Q: What does DFT-PBE give for Cd1 Mg2 O6 Zn3 in C2?
A: The ΔHf is -1.73 eV per atom.

Q: What does PW91 give for Al5 As3 In1 P3 in P1 (remark: doubtful: it includes the strain energy of another functional's geometry)?
A: The ΔHf is -0.53 eV per atom.

Task: estimate the DFT-PBEsol result for Ge1 Si4 Sn1 in P1̄.
Answer: ΔHf 0.05 eV per atom

Q: What does PET-OMAD-S (machine-learned potential) give for zinc-blende SnGe?
A: The ΔHf is 0.03 eV per atom.